crystal	space group	functional	computed energy gap [eV]
La12TaSb3O28	C2/m	r2SCANh	4.85